| crystal | space group | theory | bulk elastic modulus [GPa] |
|---|---|---|---|
| Al1 Ba5 Ga5 | P-6m2, hexagonal | PET-OMAD-S (machine-learned potential) | 27 |